Bi$_{2}$SbTe (R$\bar{3}$m, No. 166) | r2SCAN+rVV10 | spin polarisation of the current, negative for the minority spin: 0.00 % | root-mean-square Fermi velocity: 11.62 10⁵ m/s | lowest plasma frequency of any direction: 8.33 eV | resistivity times mean free path: 8.4 10⁻¹⁶ Ω m² | resistivity times mean free path, along the best axis: 8.0 10⁻¹⁶ Ω m² | resistivity times mean free path, along the worst axis: 8.6 10⁻¹⁶ Ω m²
PdPtS$_{2}$ (P4$_{2}$/m, No. 84) | HSE06 | lattice thermal conductivity along a at 300 K by the Boltzmann equation in HSE06: 30.28 W/(m K) | lattice thermal conductivity along b at 300 K by the Boltzmann equation in HSE06: 30.28 W/(m K) | lattice thermal conductivity along c at 300 K by the Boltzmann equation in HSE06: 32.22 W/(m K) | free path beyond which half of the heat is carried at 300 K by the Boltzmann equation in HSE06: 194.5 nm | mean lattice thermal conductivity with one isotope of each element at 300 K by the Boltzmann equation in HSE06: 34.52 W/(m K) | share of the heat-carrying phonons' scattering that is by four-phonon collisions at 300 K by the Boltzmann equation in HSE06: 12.0 %
Ga$_{3}$AlGeTe$_{4}$ (P1, No. 1) | r2SCANh | calculated band gap: 2.01 eV
CaB2O4 (P63) | LDA | shear modulus: 87 GPa | Young's modulus: 223 GPa
Sc$_{2}$Ti$_{5}$O$_{13}$ (P$\bar{1}$, No. 2) | HSE06 | calculated band gap: 3.75 eV
FeCoGa (P-3m1) | r2SCAN | energy of formation: -0.14 eV per atom
BeWN$_{2}$ (P6$_{3}$mc, No. 186) | r2SCAN | energy of formation: -0.91 eV per atom
SrSn$_{2}$ (P$\bar{3}$m1, No. 164) | r2SCAN | shear modulus: 22 GPa | Young's modulus: 55 GPa
K$_{8}$Pd$_{6}$SiSe$_{12}$F$_{6}$ (R$\bar{3}$m, No. 166) | HSE06 | energy of formation: -1.45 eV per atom
VSO$_{4}$ (Cmcm, No. 63) | r2SCAN | bulk modulus: 84 GPa
Ta$_{8}$WRe$_{3}$Au$_{12}$ (P4mm, No. 99) | r2SCAN | calculated band gap: 0.00 eV
Ca$_{2}$PtZn$_{2}$P$_{3}$ (P6$_{3}$/mmc, No. 194) | r2SCAN, from the Fermi surface | mean plasma frequency: 3.32 eV
CdBe$_{3}$Te$_{4}$ (I$\bar{4}$2m, No. 121) | TASK | calculated excess of the least direct gap over the band gap in TASK: 0.26 eV
(110)-oriented RbRu(CN)$_{3}$ surface (Fm$\bar{3}$m, No. 225) | r2SCAN+rVV10 | surface energy: 1.03 J/m²
Li$_{3}$Mn$_{3}$Sn$_{2}$ (C2/m, No. 12) | r2SCAN | density: 5.17 g/cm³ | energy above competing phases: 20 meV/atom | cohesive energy: 2.87 eV/atom | states at Fermi level: 0.29 per eV per atom
ZnRuO$_{4}$ (P2/c, No. 13) | HSE06 | calculated least direct gap: 1.28 eV